Computed values

G0W0@r2SCAN run on ferroelectric lithium niobate finished: calculated G0W0 band gap = 5.38 eV [experiment: band gap = 4.0 eV (approximate)]
RPA, on RPBE's structures run on ErIr3B2 in P6/mmm, (11-21) surface finished: E_ads^RPA(CO) = -1.98 eV